When the (11-20) Rb2LiRhH6 surface [P-3m1, trigonal] (film thickness 5.9 Å) is calculated with TM, the ionization potential is 4.01 eV.

When Rh7In3 [C2/m] is calculated with r2SCAN, the V/N is 15.4 A^3/atom.

When Na substituting for Zr in ZrRu3C [Pm-3m] (1 in 8) is calculated with r2SCAN, the N(E) within ~0.4 eV of E_F is 0.360 states/eV per atom.

We ran PET-OMat-S (machine-learned potential) on a Vac_Hf^{0} center in HfRuSb [F-43m, cubic] (24-site supercell, all Δμ = 0 relative to the elemental phases) and found that its defect formation energy is 3.02 eV.

When Sc3Hf [Pmmn, orthorhombic] is calculated with OFR2, the V/N is 23.4 A^3/atom.

We ran vdW-DF2 on an As_Nb center in fergusonite lanthanum niobate (1 out of 4) (remark: doubtful: it includes the strain energy of another functional's geometry) and found that its substitutional energy is 5.88 eV.

When the (110) SrSn4 surface [Cmcm, orthorhombic] (film thickness 4.6 Å) is calculated with r2SCAN, the mean nearest-neighbour (NN) spacing is 3.113 angstrom, the separation of the film's two opposite outermost atomic planes is 3.295 angstrom and the minimum atomic pair distance r_min is 2.899 angstrom.

When the (110) surface of BaB6 [Pm-3m] (15.0 Å film) is calculated with PBEsol, the surface energy per unit area is 2.83 J m⁻².

We ran r2SCAN+D3(BJ) on a Li_i^{0} center in TeI4 (tellurium tetraiodide) [P-1, triclinic] (I-rich case, periodic cell with 30 atoms) (remark: doubtful: it includes the strain energy of another functional's geometry) and found that its defect formation energy is -1.90 eV.

We ran r2SCANh on InAl5PAs5 [P3m1, trigonal] and found that its calculated width of the largest electronic gap close to E_F is 1.898 eV and its calculated highest occupied to lowest unoccupied eigenvalue gap is 1.898 eV.

When ScGaSi2O7 [C2] is calculated with r2SCAN, the electron effective mass m* is 0.76 mₑ.

We ran HISS on Co3PdNi6 [P21/m] and found that its N(E) within ~0.4 eV of E_F is 0.284 states/eV per atom, its spin polarization ratio near the Fermi energy is -33.31 % and its highest spin moment of any atom is 2.297 Bohr magnetons.

When the (100) LaRuFeP2 surface [I-4m2, tetragonal] (film thickness 3.9 Å) is calculated with PBEsol, the net spin moment is 0.30 Bohr magnetons per atom.

When a nanosheet of Hf3S2SeTe3 [R3, rhombohedral] (thickness 1 layer) is calculated with HSE06+D3(BJ), the calculated bandgap is 0.49 eV.

When a neutral Se vacancy (site 1 of 5) in Sn3Ge2Se10 [P-3m1] (45-atom cell) is calculated with rVV10, the N(E) within ~0.4 eV of E_F is 0.414 states/eV per atom.

We ran HISS on a neutral As vacancy (site 1 of 3) in La4As3Se [P2/c] (32-atom cell) and found that its N(E) within ~0.4 eV of E_F is 0.275 states/eV per atom.

We ran r2SCAN on a Te_Sb center in SrMn2Sb2 [P-3m1, trigonal] (1 out of 12) (remark: doubtful) and found that its total spin magnetic moment of the cell is 0.290 Bohr magnetons and its highest spin moment of any atom is 4.414 Bohr magnetons.

When As substituting for Se in NaSe [P63/mmc] (1 in 16) is calculated with HSE06 (remark: doubtful: it includes the strain energy of another functional's geometry), the substitutional energy is 1.85 eV.

When a slab model of the (110) surface of TiNbMnRu (≈9-Å-thick layer) is calculated with HSE06, the calculated bandgap is 0.00 eV.

We ran TPSS on Ag substituting for Sc in wolframite-type ScTaO4 [P2/c] (25% Ag) and found that its calculated width of the largest electronic gap close to E_F is 2.705 eV and its calculated highest occupied to lowest unoccupied eigenvalue gap is 0.239 eV.

We ran r2SCAN on a S_N center in CaLa2SnN [P2/m, monoclinic] (1 out of 6) and found that its a is 4.990 angstrom, its lattice constant b is 5.167 angstrom, its length of lattice vector c is 5.165 angstrom, its average nearest-neighbor distance at the 6-coordinate dopant site is 2.740 angstrom and its volumetric strain based on volume per atom is 3.697 %.

When CdCu2O3 [P2/m, monoclinic] is calculated with OFR2, the V/N is 11.6 A^3/atom.

When the (100) surface of YZrBi [I4/mmm] (8.5 Å film) is calculated with r2SCAN+SOC, the N(E) within ~0.2 eV of E_F is 1.313 states/eV per atom.

We ran rSCAN on the (11-20) Ca4MgTe5 surface [R-3m, rhombohedral] (film thickness 8.8 Å) and found that its E_vac − E_CBM is 2.68 eV.